Computed values

Q: What does r2SCAN with HSE06 band edges give for Al at the Si position in 9R-BaSiO3 (site 6c at 0 0 0.38) (remark: further charges may be stable; Its formation energy is below zero at every Fermi level, so either the crystal takes up this defect in bulk, or a competing phase that would limit it isn't listed)?
A: The zero-phonon line (ZPL) for electron capture at q = 0 is 4.34 eV, the Franck-Condon shift dFC for capture of an electron by a center of charge 0 is 1.41 eV, the average phonon energy ⟨ħω⟩ for electron trapping at a defect of charge 0 is 75 meV, the lower bound on the electron–phonon coupling strength (Huang–Rhys S) for electron capture at defect charge 0 is 18.7, the classical NMP barrier (e⁻ capture, initial charge state 0) is 1.52 eV and the peak photon energy emitted if electron capture by the 0 charge state is radiative is 2.93 eV.